{"compound": "LaCl₃(101̄0)", "system": "reaction La* + SMe2(g) → La(SMe2)* at a top La atom (originally bonded to 8 Cl), 1.96 nm² surface cell", "method": "HSE06-D3(BJ)//r²SCAN+rVV10", "remark": "not checked against measurements", "energy change on ligand uptake [eV]": -1.09}